When BaAgInTe<sub>2</sub> (R3m) is calculated with r²SCAN, the theoretical smallest direct gap is 1.19 eV and the theoretical band gap including spin-orbit coupling is 1.03 eV. When Mg<sub>4</sub>CdS<sub>5</sub> (I4/m) is calculated with r²SCAN, the total magnetic moment per atom is 0.00 Bohr magnetons per atom. When ScTe<sub>2</sub> (Immm) is calculated with r²SCAN, the D<sub>calc</sub> is 6.03 g cm⁻³, the E<sub>compound</sub> − E<sub>competing</sub> phases is 83 meV per atom, the atomization energy per atom is 3.97 eV atom⁻¹ and the D(E<sub>F</sub>) is 0.27 per eV per atom. When LiLa<sub>2</sub>O<sub>3</sub> (Immm) is calculated with isotropic Eliashberg theory in PBEsol, the isotropic Eliashberg T<sub>c</sub> is 0.4 K. When Co<sub>4</sub>Rh<sub>2</sub>O<sub>9</sub> (P-3c1) is calculated with r²SCAN, the ΔE<sub>f</sub> is -1.16 eV atom⁻¹. We ran a thermal average over PBEsol's bands (fitted to HSE06's) on TlLaS<sub>2</sub> (R-3m) (carriers: holes) and found that its HSE06 hole conductivity mass m*<sub>cond</sub> is 0.400 mₑ. When Ni<sub>3</sub>MnO<sub>7</sub> (P-1) is calculated with r²SCAN (remark: the magnetic order is undecided), the maximum magnetic moment on an individual atom is 2.24 Bohr magnetons, the magnetization is 0.12 T, the Fermi-level spin polarization magnitude is 92 % and the energy of the lowest non-ferromagnetic order relative to the ferromagnetic state is -7 meV per magnetic atom. We ran r²SCAN on the Al<sub>4</sub>Si<sub>4</sub>C<sub>7</sub> (0001) surface (R-3m) and found that its surface energy is 1.07 J/m2. When delafossite LuAgO<sub>2</sub> (R-3m) is calculated with r²SCAN, the D<sub>calc</sub> is 8.38 g cm⁻³, the E<sub>compound</sub> − E<sub>competing</sub> phases is -4 meV per atom and the atomization energy per atom is 5.69 eV atom⁻¹. When Sr<sub>3</sub>LaGe<sub>4</sub>O<sub>12</sub> (Im-3m) is calculated with r2SCAN+rVV10, from the optical spectrum, the intraband plasma frequency is 3.43 eV. When Ag2ZnI4 (I-4) is calculated with r²SCAN, the D<sub>calc</sub> is 5.21 g cm⁻³, the E<sub>compound</sub> − E<sub>competing</sub> phases is -1 meV per atom and the atomization energy per atom is 2.23 eV atom⁻¹. When the NaLa<sub>2</sub>BiSeS (0001) surface (P-3m1) is calculated with r2SCAN+rVV10 (remark: may be polar), the surface energy is 0.82 J/m2. We ran r²SCAN on PbLa<sub>4</sub>Ti<sub>4</sub>O<sub>15</sub> (P-3c1) and found that its total magnetic moment per atom is 0.00 Bohr magnetons per atom. When SbSiSe<sub>3</sub> (R-3) is calculated with Meep, on r2SCAN with the gap of HSE06, the wire-grid polarizer extinction ratio at 365 nm is 52.5 dB and the optical transmission through the wire-grid polarizer (WGP) at 365 nm is 57 %. When FeCoB<sub>2</sub> (I-4m2) is calculated with r2SCAN, Reuss's bound at 300 K, the r2SCAN-calculated K<sub>Reuss</sub> at room temperature is 263.9 GPa. We ran r²SCAN on SrPtAl4Ge2 (P4/mmm) and found that its D<sub>calc</sub> is 5.77 g cm⁻³, its E<sub>compound</sub> − E<sub>competing</sub> phases is 14 meV per atom and its D(E<sub>F</sub>) is 0.22 per eV per atom.